4H-silicon carbide (space group P6₃mc, No. 186), point defect Er_{Si}, 4H structure, k site of the Si sublattice, defect charge +1, 2 unpaired spins, scattering by free electrons and holes omitted, mean over crystal directions / PBEsol (partly with r2SCAN force constants) + T-matrix and Boltzmann transport (remark: the same calculation in r2SCAN missed its lab check on dopants that give free carriers; the defect's scattering is probably a little low; leaves out scattering by the defect's spin or reorientation; rough, as it's largely extrapolated to long waves; rough, as its electronic state depends on the k-points; sensitive to a small gap between the defect's levels) / phononic thermal conductivity at 300 K with 1 × 10²¹ defects per cubic centimetre 29.0 W/m·K